## CHCCHCHCHO on the (110) surface of molybdenum
detailed balance with unit sticking on optB88-vdW//rev-vdW-DF2 results
remark: the same calculation in rev-vdW-DF2 missed its lab check on binding energies
log10 of the rate constant for desorption in s⁻¹ at 200 °C: -42.9
log10 of the rate constant for desorption in s⁻¹ at 300 °C: -31.8
log10 of the rate constant for desorption in s⁻¹ at 400 °C: -24.0

## Al(C₂H₅)Br₂ on Al/Sc-terminated Al₃Sc(111)
detailed balance with unit sticking on r2SCAN+rVV10//rev-vdW-DF2 results
remark: the same calculation in rev-vdW-DF2 missed its lab check on binding energies; some starts fell apart, so it may be short-lived
log10 of the rate constant for desorption in s⁻¹ at 200 °C: -4.4
log10 of the rate constant for desorption in s⁻¹ at 300 °C: -0.7
log10 of the rate constant for desorption in s⁻¹ at 400 °C: 1.9

## Al(CH3CH(CH2)CH3)Cl2 adsorbed on Al/Ir-terminated IrAl(110)
detailed balance with unit sticking on r2SCAN+rVV10//rev-vdW-DF2 results
remark: the same calculation in rev-vdW-DF2 missed its lab check on binding energies
log10 of the rate constant for desorption in s⁻¹ at 200 °C: -6.7
log10 of the rate constant for desorption in s⁻¹ at 300 °C: -2.3
log10 of the rate constant for desorption in s⁻¹ at 400 °C: 0.6

## cyclo[CH(SiCl₃)CHCHCHCH]* on Si-terminated RhSi(011) (MnP structure, b < a < c)
detailed balance with unit sticking on rev-vdW-DF2 results
remark: this method missed its lab check on binding energies
log10 of the rate constant for desorption in s⁻¹ at 200 °C: 1.5
log10 of the rate constant for desorption in s⁻¹ at 300 °C: 4.6
log10 of the rate constant for desorption in s⁻¹ at 400 °C: 6.7

## NiCp2 adsorbed on Ni/Si-terminated NiSi(010) (axes b < a < c)
detailed balance with unit sticking on RPBE//rev-vdW-DF2 results
remark: the same calculation in rev-vdW-DF2 missed its lab check on binding energies
log10 of the rate constant for desorption in s⁻¹ at 200 °C: 9.9
log10 of the rate constant for desorption in s⁻¹ at 300 °C: 11.5
log10 of the rate constant for desorption in s⁻¹ at 400 °C: 12.5

## O₂ adsorbed on Al-terminated γ-TiAl(110)
detailed balance with unit sticking on rev-vdW-DF2 results
remark: this method missed its lab check on binding energies; a stray imaginary mode, so a lower structure may lie near; some starts fell apart, so it may be short-lived
log10 of the rate constant for desorption in s⁻¹ at 200 °C: -5.2
log10 of the rate constant for desorption in s⁻¹ at 300 °C: -1.6
log10 of the rate constant for desorption in s⁻¹ at 400 °C: 0.9

## MeCpH adsorbed on Rh(211), MeCpH: 1-methylcyclopentadiene
detailed balance with unit sticking on RPBE//rev-vdW-DF2 results
remark: the same calculation in rev-vdW-DF2 missed its lab check on binding energies
log10 of the rate constant for desorption in s⁻¹ at 200 °C: 4.0
log10 of the rate constant for desorption in s⁻¹ at 300 °C: 6.5
log10 of the rate constant for desorption in s⁻¹ at 400 °C: 8.2

## adsorbed cyclo[CH(SiCl₃)CHCHCHCH] on the Si-terminated IrSi(011) surface (axes b < a < c)
detailed balance with unit sticking on optB88-vdW//rev-vdW-DF2 results
remark: the same calculation in rev-vdW-DF2 missed its lab check on binding energies
log10 of the rate constant for desorption in s⁻¹ at 200 °C: 1.7
log10 of the rate constant for desorption in s⁻¹ at 300 °C: 4.8
log10 of the rate constant for desorption in s⁻¹ at 400 °C: 6.9